Relaxed structures from a DFT study of interstitial O near the interface of monoclinic HfO2(001) on amorphous SiO2

They can include metastable forms and reference structures, such as a clean host or a free molecule. Learned potentials proposed many of the starting structures, and made any amorphous part.

A periodic cell (Hf50O179Si39, charge -1, net moment 1 μB), relaxed in r2SCAN:
268
Lattice="11.4649 0 0 0.1224 11.5557 0 0 0 26.6217" pbc="T T T"
O 0.525 4.085 0.043
O 10.479 1.839 0.095
O 2.854 8.648 0.074
O 7.921 8.85 0.122
O 3.433 11.32 0.086
O 1.148 6.736 0.186
O 6.123 4.172 0.299
O 2.757 2.295 0.509
O 9.636 5.291 0.539
O 0.565 9.312 0.497
O 7.43 0.252 0.626
Hf 5.653 11.408 0.707
O 5.431 7.023 0.753
Hf 3.52 6.786 0.946
Hf 9.975 9.021 0.979
Hf 0.761 2.233 1.22
Hf 7.735 4.494 1.236
Hf 9.103 0.79 1.402
Hf 4.705 3.199 1.397
Hf 2.383 10.097 1.545
Hf 0.117 5.586 1.583
O 3.585 4.902 1.74
Hf 6.802 7.987 1.685
O 1.168 0.313 1.767
O 8.286 2.688 1.796
O 5.838 9.729 1.893
O 10.61 7.356 1.996
O 5.453 1.444 2.367
O 10.109 10.689 2.393
O 0.893 3.773 2.537
O 7.727 6.164 2.458
O 3.269 8.356 2.555
O 10.791 1.747 2.732
O 8.594 8.668 2.726
O 6.274 4.019 2.818
O 1.661 6.278 2.811
O 3.84 10.967 2.77
O 3.527 2.857 3.233
O 10.317 5.121 3.234
O 8.126 0.56 3.287
O 1.227 9.737 3.267
O 5.869 7.58 3.498
Hf 0.187 0.003 3.656
Hf 7.119 2.293 3.693
Hf 2.594 4.622 3.702
Hf 9.474 6.971 3.717
Hf 4.813 9.351 3.754
Hf 3.951 1.053 4.035
Hf 1.75 7.934 4.134
Hf 8.641 10.3 4.106
Hf 10.836 3.351 4.157
Hf 6.298 5.685 4.181
O 1.914 0.784 4.398
O 8.831 3.043 4.493
O 4.3 5.391 4.466
O 6.629 10.03 4.456
O 11.206 7.564 4.555
O 5.846 1.312 5.034
O 10.526 10.549 5.045
O 1.289 3.633 5.092
O 8.203 5.926 5.114
O 3.626 8.248 5.155
O 11.124 1.463 5.328
O 6.578 3.777 5.382
O 2.041 6.074 5.406
O 8.927 8.383 5.374
O 4.349 10.724 5.351
O 3.571 2.033 5.903
O 1.339 8.962 5.924
O 8.254 11.281 5.936
O 10.474 4.362 5.962
O 5.934 6.579 6.056
Hf 1.565 1.725 6.29
Hf 6.252 10.948 6.314
Hf 8.454 4.043 6.355
Hf 3.901 6.347 6.384
Hf 10.824 8.611 6.354
Hf 9.88 0.407 6.721
Hf 5.295 2.738 6.723
Hf 0.752 5.051 6.792
Hf 7.679 7.339 6.802
Hf 3.082 9.647 6.759
O 2.109 11.436 7.038
O 8.927 2.216 7.114
O 4.338 4.52 7.127
O 6.686 9.111 7.099
O 11.277 6.838 7.212
O 6.182 1.032 7.658
O 1.63 3.336 7.699
O 10.858 10.264 7.651
O 8.553 5.636 7.768
O 3.98 7.941 7.763
O 0.069 1.28 7.929
O 4.753 10.503 7.947
O 6.989 3.614 7.994
O 2.42 5.905 8.032
O 9.325 8.184 8.036
O 8.811 0.073 8.536
O 4.253 2.418 8.534
O 1.987 9.289 8.514
O 11.135 4.695 8.616
O 6.654 7.025 8.688
Hf 7.876 1.86 8.915
Hf 1.046 11.102 8.893
Hf 3.294 4.194 8.98
Hf 5.644 8.795 8.963
Hf 10.199 6.495 9.07
Hf 4.662 0.592 9.312
Hf 0.123 2.87 9.373
Hf 9.35 9.82 9.39
Hf 7.079 5.19 9.453
Hf 2.477 7.545 9.462
O 2.665 0.242 9.665
O 7.362 9.527 9.733
O 9.594 2.459 9.837
O 5.075 4.881 9.846
O 0.504 7.09 9.878
O 11.245 10.08 10.23
O 6.569 0.822 10.257
O 1.986 3.154 10.285
O 8.949 5.358 10.406
O 4.414 7.72 10.379
O 0.385 0.958 10.508
O 7.301 3.279 10.544
O 5.122 10.223 10.541
O 2.819 5.573 10.622
O 9.647 7.889 10.723
O 4.29 1.622 11.068
O 2.095 8.823 11.119
O 8.942 10.891 11.175
O 11.221 3.836 11.26
Hf 2.229 1.196 11.546
O 6.698 6.088 11.524
Hf 9.188 3.588 11.607
Hf 4.687 5.895 11.638
Hf 7.026 10.437 11.642
Hf 0.086 8.207 11.695
Hf 6.097 2.169 11.807
Hf 3.833 9.468 11.923
Hf 10.765 11.443 11.917
Hf 1.523 4.571 12.032
O 3.085 11.172 12.322
Hf 8.4 7.009 12.384
O 7.45 8.714 12.37
O 4.996 3.86 12.479
O 1.44 6.804 12.486
O 9.619 1.622 12.77
O 2.54 2.898 12.808
O 10.967 9.711 12.753
O 7.187 0.625 12.88
O 0.736 0.585 13.009
O 3.987 7.674 12.974
O 7.591 3.027 13.06
O 9.31 4.903 13.112
O 10.476 7.013 13.141
O 5.377 10.475 13.2
O 3.251 5.378 13.277
Si 3.977 3.106 13.54
Si 2.666 6.877 13.544
O 4.798 1.618 13.603
Si 8.241 1.653 13.642
O 0.45 4.746 13.659
Si 10.563 5.547 13.942
Si 4.946 0.078 14.303
O 1.673 10.11 14.34
O 8.135 6.984 14.375
Si 0.821 0.117 14.681
O 1.308 1.68 14.945
O 2.169 7.5 14.936
O 3.909 3.557 15.043
O 10.797 11.235 14.957
O 3.787 11.409 15.223
O 8.206 1.606 15.263
O 6.124 0.186 15.402
O 10.39 5.39 15.55
Si 1.663 8.959 15.484
O 9.046 9.234 15.451
Si 8.334 7.791 15.743
Si 10.406 9.985 15.926
O 0.132 8.866 15.997
Si 6.894 1.332 16.224
O 1.299 0 16.372
O 6.029 2.706 16.384
O 6.879 7.953 16.418
Si 4.63 3.531 16.468
Si 2.931 11.032 16.549
O 2.752 9.409 16.632
O 4.828 5.093 16.818
O 9.164 7.059 16.965
Si 10.316 5.935 17.067
O 10.14 10.516 17.428
O 3.584 2.851 17.476
O 0.265 6.589 17.508
O 7.2 0.774 17.711
O 4.683 7.651 17.657
O 3.502 0.187 17.829
Si 6.164 8.31 17.8
Si 4.277 6.109 17.95
O 6.321 9.901 17.95
O 2.698 5.981 18.159
O 10.031 4.817 18.258
Si 3.148 1.653 18.447
O 1.577 1.743 18.771
Si 1.273 6.42 18.751
Si 7.046 11.099 18.754
Si 10.078 10.67 19.014
O 6.744 7.666 19.194
O 5.043 5.633 19.293
O 8.492 10.731 19.41
O 10.757 0.44 19.468
O 1.41 7.789 19.588
Si 10.748 4.465 19.703
O 0.682 5.28 19.74
O 4.05 1.83 19.77
O 10.804 9.431 19.788
Si 0.412 1.525 19.867
O 5.974 11.42 19.92
O 11.062 2.91 19.969
Si 6.205 6.424 20.075
O 7.436 5.439 20.369
Si 0.759 8.983 20.433
O 1.839 10.203 20.447
Si 4.856 0.828 20.739
O 9.851 4.898 20.991
O 1.172 1.058 21.253
O 5.515 6.829 21.501
O 3.685 0.045 21.588
O 5.895 1.705 21.603
Si 8.378 5.024 21.61
Si 2.2 11.295 21.604
O 5.265 4.196 22
O 0.535 8.54 21.99
O 7.8 3.606 22.215
Si 6.293 3.016 22.427
Si 5.051 5.701 22.568
O 8.311 6.203 22.749
O 1.711 10.63 23.029
O 3.548 5.823 23.087
Si 0.731 9.351 23.378
O 5.991 5.828 23.882
O 10.756 9.816 23.931
O 6.083 2.523 23.966
Si 7.378 6.607 24.03
O 10.109 0.702 24.324
O 1.68 4.716 24.342
O 7.091 8.169 24.281
O 11.238 2.981 24.406
Si 3.2 5.189 24.548
O 8.258 10.414 24.5
O 3.534 1.434 24.591
O 1.308 8.407 24.566
O 10.67 5.487 24.757
Si 9.79 10.764 24.795
Si 4.8 2.447 24.923
O 4.102 3.894 24.937
Si 0.316 4.362 25.058
Si 11.081 1.608 25.197
Si 7.252 9.424 25.311
O 8.11 6.023 25.361
O 1.115 1.056 25.652
O 3.433 6.241 25.693
O 5.918 10.208 25.727
Si 9.666 6.21 25.793
Si 2.747 1.091 25.972
O 10.115 7.723 25.999
Si 1.356 8.22 26.17
O 5.195 1.837 26.392
O 9.958 10.765 26.413

A periodic cell (Hf50O179Si39), relaxed in r2SCAN:
268
Lattice="11.4649 0 0 0.1224 11.5557 0 0 0 26.6217" pbc="T T T"
O 10.488 1.839 0.106
O 0.526 4.082 0.054
O 2.877 8.645 0.096
O 7.935 8.84 0.113
O 3.446 11.325 0.088
O 1.173 6.731 0.213
O 6.161 4.166 0.302
O 2.781 2.301 0.517
O 9.639 5.299 0.525
O 0.585 9.316 0.52
O 7.445 0.253 0.638
Hf 5.67 11.405 0.707
O 5.461 7.013 0.76
Hf 3.55 6.784 0.96
Hf 9.996 9.017 0.983
Hf 0.78 2.236 1.221
Hf 7.767 4.49 1.246
Hf 9.125 0.783 1.407
Hf 4.737 3.196 1.387
Hf 0.139 5.584 1.586
Hf 2.415 10.103 1.552
Hf 6.833 7.983 1.681
O 1.197 0.315 1.773
O 8.315 2.686 1.809
O 3.623 4.9 1.752
O 5.872 9.725 1.898
O 10.64 7.355 2.004
O 5.486 1.452 2.367
O 10.143 10.69 2.409
O 0.928 3.775 2.543
O 7.762 6.165 2.468
O 3.307 8.36 2.571
O 10.824 1.751 2.74
O 8.626 8.671 2.725
O 6.307 4.024 2.825
O 1.694 6.277 2.819
O 3.882 10.974 2.765
O 3.563 2.858 3.234
O 10.344 5.12 3.236
O 8.159 0.562 3.298
O 1.268 9.742 3.278
O 5.906 7.582 3.504
Hf 0.23 0.009 3.655
Hf 7.164 2.301 3.692
Hf 2.64 4.623 3.698
Hf 9.513 6.975 3.715
Hf 4.858 9.354 3.75
Hf 3.998 1.058 4.029
Hf 1.798 7.936 4.133
Hf 8.689 10.302 4.102
Hf 10.881 3.357 4.155
Hf 6.34 5.689 4.178
O 1.961 0.792 4.402
O 8.877 3.053 4.498
O 4.343 5.393 4.478
O 6.676 10.035 4.457
O 11.252 7.562 4.561
O 5.892 1.315 5.039
O 10.575 10.553 5.049
O 1.336 3.639 5.099
O 8.246 5.93 5.119
O 3.678 8.248 5.164
O 11.174 1.472 5.331
O 4.396 10.728 5.348
O 6.625 3.783 5.389
O 2.091 6.084 5.417
O 8.974 8.389 5.373
O 3.624 2.05 5.905
O 1.395 8.975 5.925
O 8.308 11.284 5.942
O 10.527 4.382 5.966
O 5.985 6.585 6.061
Hf 1.62 1.742 6.278
Hf 8.506 4.059 6.349
Hf 10.88 8.625 6.339
Hf 6.307 10.958 6.301
Hf 3.957 6.356 6.384
Hf 9.935 0.418 6.709
Hf 5.348 2.746 6.719
Hf 3.144 9.649 6.747
Hf 0.806 5.069 6.786
Hf 7.73 7.344 6.791
O 2.179 11.448 7.034
O 8.98 2.227 7.104
O 4.402 4.532 7.143
O 6.736 9.115 7.094
O 11.356 6.865 7.231
O 10.919 10.277 7.643
O 6.248 1.046 7.662
O 1.692 3.357 7.706
O 8.613 5.653 7.772
O 4.044 7.955 7.775
O 0.14 1.297 7.931
O 4.818 10.521 7.941
O 7.048 3.63 8.002
O 9.385 8.193 8.027
O 2.486 5.921 8.051
O 8.883 0.095 8.535
O 4.315 2.428 8.545
O 2.053 9.301 8.516
O 11.205 4.725 8.619
O 6.703 7.035 8.692
Hf 7.952 1.882 8.903
Hf 1.14 11.122 8.862
Hf 3.367 4.212 8.984
Hf 5.703 8.807 8.951
Hf 10.277 6.524 9.068
Hf 4.759 0.6 9.294
Hf 9.426 9.827 9.348
Hf 0.216 2.905 9.353
Hf 7.138 5.209 9.442
Hf 2.546 7.559 9.467
O 2.763 0.242 9.672
O 7.432 9.552 9.701
O 9.682 2.504 9.798
O 5.134 4.881 9.879
O 0.581 7.103 9.927
O 11.325 10.115 10.189
O 6.645 0.846 10.261
O 2.076 3.175 10.298
O 9.005 5.405 10.399
O 4.481 7.729 10.408
O 0.516 0.997 10.514
O 5.181 10.23 10.536
O 7.38 3.3 10.554
O 2.876 5.604 10.656
O 9.741 7.925 10.725
O 4.375 1.627 11.08
O 2.172 8.841 11.131
O 9.031 10.91 11.136
O 11.309 3.892 11.239
Hf 2.369 1.205 11.519
O 6.756 6.1 11.523
Hf 9.28 3.642 11.563
Hf 7.111 10.453 11.596
Hf 4.752 5.918 11.651
Hf 0.168 8.232 11.723
Hf 6.186 2.2 11.819
Hf 10.835 11.49 11.78
Hf 3.907 9.472 11.938
Hf 1.601 4.588 12.043
O 7.547 8.737 12.342
Hf 8.454 7.018 12.366
O 3.101 11.16 12.383
O 5.064 3.855 12.546
O 9.725 1.663 12.572
O 1.513 6.87 12.598
O 11.073 9.816 12.722
O 2.588 2.879 12.823
O 7.304 0.649 12.855
O 4.055 7.707 13.031
O 0.736 0.631 13.117
O 7.698 3.041 13.081
O 9.395 4.938 13.084
O 5.559 10.532 13.128
O 10.524 7.069 13.177
O 3.333 5.381 13.307
Si 8.41 1.664 13.529
O 4.852 1.602 13.621
Si 4.026 3.084 13.567
Si 2.764 6.877 13.624
O 0.51 4.767 13.664
Si 10.625 5.581 13.944
Si 5.173 0.081 14.287
O 8.074 6.935 14.339
O 1.68 9.798 14.263
Si 0.902 11.266 14.44
O 8.839 1.48 15.113
O 3.762 3.404 15.086
O 2.343 7.394 15.105
O 10.881 11.01 15.081
O 4.11 11.028 15.164
O 6.314 0.417 15.394
O 10.438 5.42 15.545
O 9.022 9.097 15.525
O 1.641 0.426 15.633
Si 1.665 8.802 15.561
Si 8.217 7.684 15.742
O 7.968 2.376 15.892
O 0.122 8.665 16.002
Si 10.389 9.779 16.027
Si 2.985 11.141 16.299
O 6.753 7.949 16.363
Si 6.694 1.508 16.521
Si 4.298 3.581 16.582
O 4.544 5.161 16.74
O 2.505 9.627 16.69
O 5.63 2.689 16.777
O 8.953 6.873 16.967
Si 10.203 5.86 17.081
O 10.18 10.33 17.524
O 3.432 0.387 17.566
O 3.15 3.048 17.583
O 11.514 6.628 17.639
O 4.525 7.712 17.592
Si 6.026 8.324 17.74
O 7.001 0.79 17.923
Si 4.102 6.181 17.916
O 6.162 9.916 17.891
O 2.531 6.065 18.148
O 9.969 4.676 18.205
Si 2.939 1.68 18.416
O 1.382 1.491 18.763
Si 1.118 6.403 18.817
Si 6.877 11.021 18.831
O 6.611 7.684 19.128
Si 9.943 10.54 19.099
O 4.921 5.671 19.213
O 8.339 10.575 19.393
O 10.546 0.351 19.554
O 3.906 1.746 19.696
Si 10.658 4.375 19.672
O 0.602 5.176 19.733
O 1.283 7.737 19.692
Si 0.239 1.412 19.909
O 10.656 9.344 19.935
O 10.951 2.826 19.963
Si 6.093 6.435 20.017
O 5.8 11.276 20.008
O 7.331 5.455 20.298
Si 0.642 8.933 20.535
O 1.702 10.172 20.501
Si 4.71 0.796 20.726
O 9.747 4.868 20.917
O 1.012 1.015 21.3
O 5.423 6.836 21.45
O 5.765 1.732 21.503
Si 8.279 5.021 21.535
O 3.542 0.069 21.616
Si 2.072 11.274 21.648
O 5.184 4.215 21.983
O 7.706 3.598 22.125
O 0.475 8.483 22.085
Si 6.204 3.013 22.361
Si 5.005 5.726 22.554
O 8.26 6.201 22.671
O 3.518 5.852 23.112
O 1.635 10.615 23.083
Si 0.687 9.319 23.449
O 5.976 5.861 23.843
O 6.046 2.483 23.893
Si 7.378 6.617 23.985
O 10.714 9.774 24.002
O 10.127 0.691 24.334
O 7.112 8.183 24.255
O 11.225 2.983 24.416
O 1.705 4.671 24.367
O 8.239 10.449 24.525
O 3.524 1.44 24.589
Si 3.211 5.183 24.566
O 1.313 8.386 24.608
O 10.706 5.503 24.755
Si 9.773 10.773 24.827
Si 4.804 2.438 24.904
O 4.141 3.901 24.937
Si 0.324 4.356 25.065
Si 11.087 1.61 25.208
O 8.139 6.029 25.296
Si 7.252 9.42 25.309
O 1.123 1.074 25.674
O 3.444 6.229 25.717
O 5.915 10.19 25.741
Si 9.679 6.215 25.775
Si 2.758 1.097 25.98
O 10.135 7.722 26.014
Si 1.376 8.215 26.206
O 5.217 1.833 26.372
O 9.956 10.777 26.444

A periodic cell (Hf50O179Si39), relaxed in r2SCAN:
268
Lattice="11.4649 0 0 0.1224 11.5557 0 0 0 26.6217" pbc="T T T"
O 10.496 1.827 0.111
O 0.525 4.075 0.06
O 2.882 8.639 0.095
O 7.937 8.818 0.103
O 3.45 11.318 0.085
O 1.171 6.731 0.208
O 6.172 4.159 0.306
O 2.783 2.294 0.512
O 9.643 5.306 0.516
O 0.591 9.311 0.516
O 7.456 0.244 0.628
Hf 5.682 11.395 0.689
O 5.457 7.008 0.761
Hf 3.546 6.779 0.966
Hf 9.998 9.014 0.977
Hf 0.785 2.233 1.226
Hf 7.776 4.488 1.25
Hf 9.128 0.781 1.407
Hf 4.74 3.191 1.388
Hf 0.137 5.583 1.586
Hf 2.414 10.098 1.551
Hf 6.829 7.981 1.679
O 1.198 0.313 1.774
O 8.32 2.683 1.814
O 3.623 4.894 1.755
O 5.867 9.724 1.892
O 10.637 7.353 2.003
O 5.485 1.447 2.368
O 10.14 10.688 2.403
O 0.923 3.774 2.547
O 7.758 6.165 2.468
O 3.301 8.357 2.571
O 10.824 1.748 2.745
O 8.621 8.67 2.723
O 6.306 4.02 2.829
O 1.692 6.275 2.817
O 3.872 10.97 2.771
O 3.556 2.855 3.231
O 10.332 5.116 3.23
O 8.152 0.559 3.29
O 1.26 9.739 3.275
O 5.898 7.581 3.501
Hf 0.226 0.006 3.658
Hf 7.158 2.296 3.694
Hf 2.634 4.62 3.7
Hf 9.505 6.975 3.714
Hf 4.851 9.354 3.749
Hf 3.989 1.056 4.029
Hf 1.787 7.935 4.132
Hf 8.682 10.302 4.101
Hf 10.872 3.356 4.159
Hf 6.331 5.689 4.179
O 1.952 0.791 4.408
O 8.868 3.042 4.511
O 4.334 5.393 4.481
O 6.669 10.033 4.46
O 11.241 7.559 4.564
O 5.881 1.318 5.04
O 10.564 10.555 5.049
O 1.325 3.641 5.103
O 8.237 5.932 5.121
O 3.664 8.252 5.161
O 11.165 1.474 5.338
O 4.388 10.731 5.346
O 6.616 3.787 5.393
O 2.078 6.085 5.42
O 8.964 8.392 5.373
O 3.612 2.054 5.905
O 1.379 8.979 5.92
O 8.297 11.304 5.931
O 10.514 4.389 5.965
O 5.973 6.597 6.058
Hf 1.608 1.745 6.287
Hf 10.867 8.626 6.343
Hf 6.296 10.967 6.299
Hf 8.495 4.063 6.355
Hf 3.943 6.364 6.383
Hf 9.922 0.423 6.713
Hf 5.334 2.754 6.721
Hf 3.125 9.659 6.744
Hf 0.79 5.07 6.792
Hf 7.718 7.35 6.793
O 2.16 11.454 7.043
O 8.99 2.244 7.135
O 4.388 4.541 7.147
O 6.737 9.13 7.105
O 11.334 6.863 7.236
O 10.903 10.284 7.647
O 6.234 1.055 7.664
O 1.672 3.361 7.714
O 8.595 5.66 7.777
O 4.026 7.966 7.769
O 0.121 1.3 7.945
O 4.804 10.529 7.931
O 7.034 3.634 8.003
O 2.467 5.927 8.05
O 9.37 8.203 8.029
O 8.847 0.089 8.524
O 4.295 2.436 8.543
O 2.023 9.305 8.502
O 11.174 4.718 8.632
O 6.683 7.039 8.688
Hf 7.936 1.882 8.911
Hf 5.69 8.816 8.945
Hf 1.11 11.122 8.878
Hf 3.348 4.218 8.982
Hf 10.249 6.527 9.074
Hf 4.74 0.605 9.29
Hf 0.186 2.903 9.373
Hf 7.114 5.214 9.448
Hf 9.407 9.838 9.357
Hf 2.513 7.571 9.458
O 2.742 0.243 9.675
O 7.421 9.534 9.739
O 9.664 2.447 9.874
O 5.107 4.892 9.884
O 0.55 7.119 9.918
O 11.283 10.128 10.208
O 6.625 0.846 10.264
O 2.054 3.179 10.303
O 8.979 5.396 10.417
O 4.449 7.742 10.394
O 0.486 0.99 10.522
O 7.356 3.3 10.541
O 5.171 10.247 10.506
O 2.846 5.615 10.654
O 9.708 7.934 10.716
O 4.356 1.639 11.076
O 2.131 8.884 11.098
O 9.008 10.977 11.141
O 11.291 3.871 11.271
Hf 2.348 1.24 11.507
O 6.718 6.129 11.512
Hf 9.248 3.63 11.598
Hf 7.106 10.467 11.61
Hf 4.712 5.943 11.653
Hf 0.116 8.292 11.696
Hf 10.661 0.004 11.845
Hf 6.166 2.211 11.808
Hf 3.871 9.511 11.886
Hf 1.588 4.609 12.05
Hf 8.409 7.013 12.383
O 7.599 8.776 12.401
O 3.075 11.191 12.392
O 5.026 3.851 12.538
O 1.458 6.939 12.568
O 11.079 9.881 12.727
O 9.673 1.672 12.823
O 2.571 2.917 12.85
O 7.243 0.692 12.897
O 7.646 3.094 13.047
O 4.017 7.781 13.003
O 0.772 0.816 13.071
O 9.406 4.941 13.087
O 5.52 10.508 13.067
O 10.461 7.114 13.194
O 3.291 5.477 13.299
Si 4.021 3.064 13.575
Si 2.709 6.976 13.592
O 4.761 1.55 13.651
Si 8.281 1.731 13.676
O 0.52 4.836 13.671
Si 10.618 5.621 13.936
Si 5.095 0.001 14.261
O 7.924 6.782 14.328
O 1.586 10.06 14.289
Si 0.963 0.059 14.467
O 2.258 7.601 15.028
O 10.044 10.976 14.965
O 3.89 3.533 15.07
O 4.118 10.794 15.159
O 8.205 1.785 15.3
O 6.201 0.285 15.388
O 11.083 0.18 15.45
O 1.984 0.717 15.547
O 10.432 5.432 15.531
Si 1.527 8.979 15.501
O 8.793 8.89 15.598
Si 8.035 7.462 15.767
O 11.432 8.75 15.818
Si 10.112 9.676 16.006
Si 6.905 1.439 16.256
Si 3.058 11.169 16.306
O 6.583 7.733 16.4
O 5.984 2.775 16.473
Si 4.587 3.622 16.51
O 2.288 9.78 16.709
O 4.721 5.208 16.79
O 8.801 6.662 16.982
Si 10.16 5.801 17.075
O 3.517 3.005 17.544
O 10.096 10.19 17.514
O 3.564 0.345 17.59
O 11.421 6.662 17.634
O 7.202 0.794 17.711
O 4.447 7.771 17.698
Si 5.993 8.307 17.776
O 6.345 9.878 17.826
Si 4.086 6.193 17.92
O 2.492 6.029 18.011
O 10.013 4.573 18.16
Si 3.108 1.699 18.383
O 1.521 1.628 18.655
Si 1.102 6.391 18.742
Si 7.008 11.078 18.7
Si 10.014 10.549 19.074
O 6.571 7.676 19.17
O 4.822 5.702 19.278
O 10.741 0.333 19.359
O 8.427 10.701 19.411
Si 10.69 4.325 19.642
O 1.3 7.705 19.638
O 3.959 1.769 19.738
O 0.614 5.161 19.672
Si 0.385 1.417 19.8
O 5.888 11.368 19.827
O 11.031 2.789 19.96
Si 6.054 6.415 20.041
O 10.711 9.374 19.951
O 7.293 5.414 20.274
Si 0.7 8.906 20.507
O 1.802 10.104 20.453
Si 4.801 0.777 20.687
O 9.737 4.828 20.852
O 1.158 0.972 21.175
O 5.842 1.673 21.524
Si 8.277 4.997 21.494
O 5.441 6.806 21.498
Si 2.18 11.221 21.58
O 3.783 11.531 21.552
O 5.196 4.165 21.991
O 7.728 3.579 22.117
O 0.538 8.462 22.061
Si 6.236 2.978 22.37
Si 5.021 5.673 22.576
O 8.263 6.184 22.627
O 1.7 10.603 23.023
O 3.534 5.81 23.127
Si 0.739 9.321 23.416
O 6.07 2.464 23.906
O 6.006 5.802 23.854
Si 7.395 6.592 23.956
O 10.768 9.796 23.961
O 7.107 8.154 24.238
O 10.122 0.688 24.333
O 11.212 2.979 24.424
O 1.724 4.622 24.378
O 8.271 10.399 24.501
O 3.539 1.429 24.59
Si 3.222 5.154 24.584
O 1.34 8.397 24.598
O 10.741 5.511 24.754
Si 9.799 10.753 24.807
Si 4.822 2.421 24.91
O 4.164 3.885 24.962
Si 0.333 4.344 25.07
Si 11.086 1.601 25.209
O 8.172 6.018 25.26
Si 7.266 9.393 25.291
O 1.127 1.065 25.661
O 3.44 6.212 25.725
O 5.938 10.182 25.723
Si 9.699 6.218 25.762
Si 2.76 1.089 25.975
O 10.148 7.729 26
Si 1.382 8.213 26.198
O 5.23 1.82 26.379
O 9.969 10.758 26.426
